First-principles data

| Crystal | Space group | Method | Bulk modulus [GPa] | experiment |
|---|---|---|---|---|
| GeO2 | Pa-3 | PET-OMAD-S (machine-learned potential) | 259 | GeO2 (amorphous): bulk modulus = 24 GPa (adiabatic) |